With PBEsol, we obtain for cobalt replacing aluminum (Co_Al) in wurtzite AlN in #186 (charge -1, 3 unpaired electrons) a minimum principal value of the onsite force-constant tensor Φii of the cobalt atom of 10.4 eV/Å², a middle eigenvalue of the on-site force-constant matrix of Co of 11.3 eV/Å² and an on-site IFC of Co (stiffest axis) of 11.3 eV/Å².

With HSE06, we obtain for Co on Si's site in diamond cubic Si in Fd-3m (charge +1) (remark: from a small supercell, whose images affect the defect strongly) an isotropic on-site force constant of Co of 12.7 eV/Å².

With r2SCAN, we obtain for cobalt replacing gallium (Co_Ga) in cubic GaP (charge -1, 3 unpaired electrons) an isotropic on-site force constant of Co of 10.8 eV/Å².

With HSE06, we obtain for cobalt replacing aluminum (Co_Al) in alpha-Al2O3 in #167 (neutral) a minimum principal value of the onsite force-constant tensor Φii of the cobalt atom of 32.6 eV/Å², a middle eigenvalue of the on-site force-constant matrix of Co of 34.0 eV/Å² and an on-site IFC of Co (stiffest axis) of 34.0 eV/Å².

Calculations on cobalt replacing silicon (Co_Si) in 3C-SiC (charge +1) with PBEsol (remark: from a small supercell, whose images affect the defect strongly) yield an isotropic on-site force constant of Co of 20.6 eV/Å².

With r2SCAN, we obtain for a substitutional cobalt atom (Co_C) in C in #227 (charge +1) an isotropic on-site force constant of Co of 40.7 eV/Å².

With HSE06, we obtain for cobalt replacing gallium (Co_Ga) in GaInZnO4 in #160 (ordered model, neutral, 2 unpaired electrons) a minimum principal value of the onsite force-constant tensor Φii of the cobalt atom of 19.9 eV/Å², a middle eigenvalue of the on-site force-constant matrix of Co of 19.9 eV/Å² and an on-site IFC of Co (stiffest axis) of 25.6 eV/Å².

Calculations on cobalt replacing gallium (Co_Ga) in wurtzite GaN (charge -1, 3 unpaired electrons) with r2SCAN yield a minimum principal value of the onsite force-constant tensor Φii of the cobalt atom of 11.8 eV/Å², a middle eigenvalue of the on-site force-constant matrix of Co of 12.4 eV/Å² and an on-site IFC of Co (stiffest axis) of 12.4 eV/Å².